When Zn on In's site next to interstitial F in bixbyite In2O3 (Ia-3) (charge -1, spin 1/2, on the In site with 6 O at a mean 2.18 Å, about C1 symmetry, nucleus: Zn with 6 O at 2.01 to 2.28 Å, part of the defect, 2.01 Å from the atom with the most spin) is calculated with hybrid DFT (HSE06) (remark: the isotropic part lacks core polarization), the principal ⁶⁷Zn hyperfine value (smallest in size) is -15.7 MHz, the principal ⁶⁷Zn hyperfine value (middle in size) is -17.8 MHz and the principal ⁶⁷Zn hyperfine value (largest in size) is -19.2 MHz.

When the Ag–N complex (Ag(Zn)–N(O)) in ZnO (zinc monoxide) (charge +1, spin 1/2, about Cs symmetry, nucleus: Zn with 4 O at 1.92 to 2.10 Å, 2.83 Å from the atom with the most spin, mean of 2 alike) is calculated with hybrid DFT (HSE06) (remark: this charge is never the stable one; the ground state is unsure; the isotropic part lacks core polarization), the principal ⁶⁷Zn hyperfine value (smallest in size) is 7.38 MHz, the principal ⁶⁷Zn hyperfine value (middle in size) is 8.00 MHz and the principal ⁶⁷Zn hyperfine value (largest in size) is 13.8 MHz.